First-principles data

Formula	Method	Remark	Result
P_W point defect in suspended monolayer 2H-WSe2	rev-vdW-DF2	not checked against measurements	formation energy when neutral (from black P and bcc W) 4.03 eV
Ga-substitutional Pb in freestanding ML GaSe	r²SCAN+rVV10	a lower bound, as the guest's own compounds aren't counted; not checked against measurements	energy of formation when neutral, gallium-rich, taking lead from its fcc crystal 1.91 eV; energy of formation when neutral, selenium-rich, taking lead from its fcc crystal 0.65 eV
substitutional Rh on the Pt site adjacent to a Se vacancy in freestanding single-layer 1T-PtSe2	r²SCAN+rVV10	depends on the cell's size; not checked against measurements	formation energy when neutral (from fcc Rh, fcc Pt and solid Se) 2.16 eV
Bi on Mo's site in free-standing monolayer 2H-MoSe2	rev-vdW-DF2	not checked against measurements	formation energy when neutral (from solid Bi and bcc Mo) 5.00 eV
Cl on N's site beside a vacancy of N in free-standing monolayer h-BN	hybrid DFT (HSE06)	not checked against measurements	formation energy when neutral (from Cl2 gas and N2 gas) 10.59 eV
N on Te's site beside N on Te's site in the same plane in free-standing monolayer 2H-MoTe2	r²SCAN+rVV10	not checked against measurements	E_f(q = 0), N2 gas and solid Te references 1.44 eV
substitutional Al–S vacancy complex, with Al at the W site, in freestanding monolayer 2H-WS2	rev-vdW-DF2	a lower bound, as the guest's own compounds aren't counted; not checked against measurements	energy of formation when neutral, tungsten-rich, taking aluminum from its fcc crystal 3.61 eV; energy of formation when neutral, sulfur-rich, taking aluminum from its fcc crystal 2.37 eV
free-standing 1T-SnS2 monolayer with one Sn atom replaced by vanadium	rev-vdW-DF2	not checked against measurements	E_f(q = 0) relative to bcc V and α-Sn -0.62 eV
Se-substitutional Al in freestanding ML InSe	rev-vdW-DF2	a lower bound, as the guest's own compounds aren't counted; not checked against measurements	energy of formation when neutral, indium-rich, taking aluminum from its fcc crystal 2.04 eV; energy of formation when neutral, selenium-rich, taking aluminum from its fcc crystal 2.93 eV
monolayer phosphorene (free-standing) containing Al_P	r²SCAN+rVV10	not checked against measurements	formation energy when neutral (from fcc Al and black P) 0.32 eV; neutral-defect formation energy (μ_P from the host monolayer, other species from elemental references) 0.41 eV
Ni_Mo–H_ad defect pair in a free-standing trigonal-prismatic (2H) MoS2 monolayer	hybrid DFT (HSE06)	a hybrid suits the metal reservoir poorly; not checked against measurements	formation energy when neutral (from fcc Ni, H2 gas and bcc Mo) 4.31 eV
Cr_W point defect in suspended monolayer 2H-WTe2	hybrid DFT (HSE06)	a hybrid suits the metal reservoir poorly; not checked against measurements	zero-charge formation energy from bcc Cr and bcc W metals 0.41 eV